Calculated properties

## clean Cu(111), reaction C2H5S2* → C2H4S + SH* at a full inhibitor layer of 1,2-ethanedithiol (bound by ethanedithiol → C2H5S2* + ½ H2; 6.1 per nm²), in-plane cell area 1.48 nm²
transition-state theory on optB88-vdW//r²SCAN+rVV10 results
remark: r2SCAN+rVV10 missed its lab check on layers' densities and losses; with estimated vibrations
Arrhenius activation energy of desorption of the gaseous product (250 °C): 0.54 eV
log10 of the rate constant of desorption of the gaseous product in s⁻¹ (250 °C): 11.9